Computed values

We ran r2SCAN on Ga1 S8 Zr5 [No. 12] and found that its R(450 nm) is 26 %, its R(550 nm) is 20 %, its R(633 nm) is 22 % and its R(650 nm) is 23 %.

When Au3 Cu1 Ge4 La2 [No. 115] is calculated with r2SCAN, the R(450 nm) is 52 %, the R(550 nm) is 53 %, the R(633 nm) is 53 % and the R(650 nm) is 53 %.